Simulation summary

- HgH2F3 in #11: r2SCAN+rVV10 colour parameter L* 66, color coordinate a* -5, yellowness (b*) 14, C*ab 15